Si0.5Ge0.5(100) fully covered by OH–Si–Ge–H dimers, with the adsorbates on alternating sides of the row, etch step (*GeH)(*Si)2Si(OH) + HCl(g) → (*GeH)(*Si)2SiCl + H2O(g) (HCl replacing OH), at the Si that starts bonded to O at 1.66, Si at 2.35, Si at 2.36 and Ge at 2.47 Å, whose 1.66 Å bond breaks, 1.22 nm² cell | RPBE//r2SCAN+rVV10 (remark: r2SCAN+rVV10 missed its lab check on barriers; one random arrangement of the alloy) | forward barrier from the adsorbed state 0.90 eV | E(TS) − E(separated reactants) 0.77 eV | reverse barrier height measured from the adsorbed product state 0.90 eV